Simulation summary

According to r²SCAN, Ga2IrRh4Ni (P4/mmm, no. 123) has an electric field gradient (EFG) Vzz at nickel nuclei of 0.72 ×10²¹ V/m², an EFG asymmetry parameter η at the Ni site of 0.00, a size of the Ni NMR quadrupolar coupling CQ of 2.83 MHz, a highest pure quadrupole resonance frequency of nickel of 1.41 MHz, an electric field gradient (EFG) Vzz at rhodium nuclei of 4.04 ×10²¹ V/m² and an EFG asymmetry parameter η at the Rh site of 0.14.

According to r²SCAN, La2Cu2Au3 (Cmcm) has an electric field gradient (EFG) Vzz at copper nuclei of 0.58 ×10²¹ V/m², an EFG asymmetry parameter η at the Cu site of 0.81, a size of the Cu NMR quadrupolar coupling CQ of 3.08 MHz and a highest pure quadrupole resonance frequency of copper of 1.70 MHz.

According to r²SCAN+rVV10, K6O3Cl (P21/m) has an electric field gradient (EFG) Vzz at chlorine nuclei of 0.63 ×10²¹ V/m², an EFG asymmetry parameter η at the Cl site of 0.32, a size of the Cl NMR quadrupolar coupling CQ of 1.24 MHz and a highest pure quadrupole resonance frequency of chlorine of 0.628 MHz.

At the r²SCAN level, FePd8Al2 (C2/m) shows an electric field gradient (EFG) Vzz at iron nuclei of -4.85 ×10²¹ V/m², an EFG asymmetry parameter η at the Fe site of 0.43, an electric field gradient (EFG) Vzz at aluminum nuclei of -1.05 ×10²¹ V/m², an EFG asymmetry parameter η at the Al site of 0.71, a size of the Al NMR quadrupolar coupling CQ of 3.74 MHz and a highest pure quadrupole resonance frequency of aluminum of 1.04 MHz.

At the r²SCAN level, Ni9ZrCa2 (R-3m, no. 166) shows an electric field gradient (EFG) Vzz at calcium nuclei of -0.84 ×10²¹ V/m², an EFG asymmetry parameter η at the Ca site of 0.00, a size of the Ca NMR quadrupolar coupling CQ of 0.831 MHz, a highest pure quadrupole resonance frequency of calcium of 0.178 MHz, an electric field gradient (EFG) Vzz at zirconium nuclei of 9.06 ×10²¹ V/m² and an EFG asymmetry parameter η at the Zr site of 0.00.

According to r²SCAN, InPd4Y5 (P4/mmm, no. 123) has an electric field gradient (EFG) Vzz at indium nuclei of -9.18 ×10²¹ V/m², an EFG asymmetry parameter η at the In site of 0.00, a size of the In NMR quadrupolar coupling CQ of 171 MHz and a highest pure quadrupole resonance frequency of indium of 28.6 MHz.

According to r²SCAN, ordered Ta0.5Nb0.5 (P21/m, no. 11) has an electric field gradient (EFG) Vzz at tantalum nuclei of 3.74 ×10²¹ V/m², an EFG asymmetry parameter η at the Ta site of 0.59, a size of the Ta NMR quadrupolar coupling CQ of 286 MHz, a highest pure quadrupole resonance frequency of tantalum of 59.2 MHz, an electric field gradient (EFG) Vzz at niobium nuclei of -1.26 ×10²¹ V/m² and an EFG asymmetry parameter η at the Nb site of 0.22.

At the r²SCAN level, TlCuZrS3 (Cmcm) shows an electric field gradient (EFG) Vzz at thallium nuclei of -4.86 ×10²¹ V/m², an EFG asymmetry parameter η at the Tl site of 0.13, an electric field gradient (EFG) Vzz at copper nuclei of 0.50 ×10²¹ V/m², an EFG asymmetry parameter η at the Cu site of 0.16, a size of the Cu NMR quadrupolar coupling CQ of 2.65 MHz and a highest pure quadrupole resonance frequency of copper of 1.33 MHz.